DFT results

## bare anatase TiO2(101), C atom (bonded to H and 2 O) of intact adsorbed HCOOH, coverage 0.86 per nm²
HSE06 ΔSCF on r2SCAN+rVV10 geometries results
remark: not checked against measurements; less sure, as electrons probably drifted into a level that the hole pulls down
core-level C 1s binding-energy shift (relative to C bonded to H and 2 O in gaseous HCOOH): -0.61 eV

## amorphous mixed oxide of indium, gallium and zinc in the atomic proportions 5:1:6, O atom (neighbours Ga at 1.97 Å (which has 5 O), Zn at 2.06 Å (5 O), In at 2.11 Å (5 O), In at 2.24 Å (6 O); 2.59 Å from the defect) at an O vacancy (charge 0; the missing O was bonded to 3 In and 1 Zn; nearest metals In at 1.5 Å, Zn at 1.8 Å, In at 2.3 Å, In at 2.9 Å and Zn at 3.3 Å)
r2SCAN with half a core hole results
remark: such values missed their lab check; a learned potential made the glass
shift of the onset of the O K-edge absorption (relative to the same atom without the defect): -0.52 eV
shift of the centroid of the O K-edge absorption (relative to the same atom without the defect): -0.27 eV